Simulation summary

Cs2RbHgF5 [P4mm] was studied in r²SCAN, where its volume equals 23.2 Å³/atom. Within GW (G₀W₀@r²SCAN), Li7AsSe2 [I4/mmm] (start: r²SCAN) is found to have a calculated band gap of 2.72 eV. Within r²SCAN, potassium chlorate(V) [#62] is found to have a density of 2.39 g/cm³, an energy above competing phases of 105 meV/atom and a cohesive energy of 2.94 eV/atom. Experiment gives KClO3 (P21/m) a density of 2320 kg/m³ (298 K). Rh2HfSn [Fm-3m] was studied in r²SCAN, where its volume equals 16.8 Å³/atom. Within HSEsol, ordered Na₀.₅Li₀.₅AlSe₂ [#38] is found to have a magnetic moment of 0.00 μB/atom. Ra2SnBr3Cl3 [P21/c] was studied in HSEsol, where its formation energy equals -2.03 eV/atom. CuLiGe [#69] was studied in r²SCAN, where its magnetic moment equals 0.00 μB/atom. Lu₂NbO₆H [#2] was studied in DD-r²SCANH with spin-orbit coupling, where its excess of the least direct gap over the band gap by DD-r2SCANH equals 0.11 eV. Mg₂BaSb₂ [#139] (compare: structure) was studied in PBEsol against the same structure, where its energy in PBEsol above the lower structure in its try's report equals 29 meV per atom. CoNa₂F₆ [#136] was studied in PBE+U, where its magnetic moment equals 0.00 μB/atom. CoNiLaBaO₆ [#148] was studied in r²SCAN+U, where its formation energy equals -2.17 eV/atom. Within r²SCAN, CoFe₂B [#62] is found to have a formation energy of -0.12 eV/atom.